Li2NF (P-6m2), at 5 GPa | revPBE | computed bandgap 0.00 eV
Fe₂Ni (Fd3̄m) | DFT (PBEsol) | formation enthalpy 0.18 eV per atom
CuAu-ordered GaSb₀.₅As₀.₅ (P4̄m2) | SCAN | average volume per atom 25.7 Å³/atom
SrCaFeTaO₆ (F4̄3m) | DFT-LDA | computed bandgap 0.00 eV
TiMoGe₄ (P2/c) | r2SCAN+rVV10 (remark: doubtful: it includes the strain energy of another functional's geometry) | formation enthalpy -0.22 eV per atom
Ni4SiGeO8 (F-43m) | DFT-LDA | maximum local spin moment 1.518 Bohr magnetons
NbMoN2 (P-6m2) | PW91 | min. optical phonon freq. at Γ (imag. as negative) 155.9 1/cm
PtNi3Ge2Si2 (Pm), -0.5% biaxial strain in the (001) plane | PET-OMat-S (machine-learned potential) | average volume per atom 13.7 Å³/atom